DFT results

Within DFT-HSE06, monoclinic K3P7S19 (space group P21) is found to have a theoretical bandgap energy of 2.8 eV.
Within r2SCAN+rVV10, tetragonal Sn2TlBr5 (space group I4/mcm) is found to have a theoretical bandgap energy of 2.5 eV.
monoclinic Ni4KO8 (space group P2/m) was studied in r2SCAN+U, where its max. atomic moment equals 0.95 μB, its magnetization equals 0.07 T and its abs(P(E_F)) equals 100 %.
Within DFT-r2SCAN, tetragonal LiFeAs (lithium iron arsenide) (space group I-4m2) is found to have an E_form of -0.3 eV atom⁻¹.
rhombohedral CdY2Li2Te5 (space group R3m) was studied in DFT-HSE06, where its E_form equals -1.3 eV atom⁻¹.
Na2Se2 (space group P63/mmc) was studied in DFT-HSE06, where its theoretical bandgap energy equals 1.4 eV.
BaRu2Ge2 (space group I4/mmm) was studied in DFT-r2SCAN, where its G equals 50 GPa and its Young's modulus (Y) equals 119 GPa.
orthorhombic Fe2CoSe4 (space group Pban) was studied in DFT-r2SCAN, where its net magnetization equals 0.4 μB/atom.